{"compound": "VAlO3", "space_group": "R3c", "system": "spins alternating (10-10) planes", "method": "DFT (PBE)", "largest spin moment on one atom [μB]": 1.430, "energy relative to the ferromagnetic start [meV per V atom]": 48.28}